crystal & space group & case & theory & remark & result \\
\hline
silver cadmium aluminum telluride AgCdAlTe3 & Cm & small hole polaron & r²SCAN+rVV10 & no self-trapped carrier was found & self-trapping energy 0.00 eV \\
ZnAs2O4 & P21/c & self-trapped electron & r²SCAN+rVV10 & - & self-trapping energy 0.51 eV; level depth from the CBM (E_CBM − E) 1.89 eV; lattice distortion energy 1.38 eV; barrier height for site-to-site hopping 0.17 eV \\
strontium bismuth iodide Sr4BiI5 & C2/m & self-trapped electron polaron & r²SCAN+rVV10 & no self-trapped carrier was found & self-trapping energy 0.00 eV \\
rhombohedral TiBaO3 & - & self-trapped electron polaron & r2SCAN & - & self-trapping energy 0.27 eV; level depth from the CBM (E_CBM − E) 0.91 eV; lattice distortion energy 0.64 eV \\
intermetallic SrCaSn & Pnma & self-trapped electron polaron & r2SCAN & no self-trapped carrier was found & self-trapping energy 0.00 eV \\
SiO2 & I-42d & small hole polaron & r2SCAN & - & self-trapping energy 0.85 eV; height of the level above the top of the valence band 1.98 eV; lattice distortion energy 1.13 eV \\
Tb3WO6(BO3) & P63 & self-trapped hole & r2SCAN & - & self-trapping energy 0.75 eV; height of the level above the top of the valence band 2.31 eV; lattice distortion energy 1.56 eV \\
GaAl4P5 & Imm2 & self-trapped hole & r2SCAN & no self-trapped carrier was found & self-trapping energy 0.00 eV \\
strontium rhodium tantalum oxide Sr2RhTaO6 & I4/m & self-trapped electron polaron & r2SCAN & - & self-trapping energy 0.18 eV; level depth from the CBM (E_CBM − E) 0.96 eV; lattice distortion energy 0.78 eV \\
löllingite (FeAs2) & - & small hole polaron & r2SCAN & no self-trapped carrier was found & self-trapping energy 0.00 eV \\
Li5AlO4 & Pbca & self-trapped hole & r2SCAN & - & self-trapping energy 0.85 eV; height of the level above the top of the valence band 2.21 eV; lattice distortion energy 1.36 eV; barrier height for site-to-site hopping 0.38 eV \\
wurtz-stannite HgCu2SiS4 & - & small hole polaron & r2SCAN & no self-trapped carrier was found & self-trapping energy 0.00 eV \\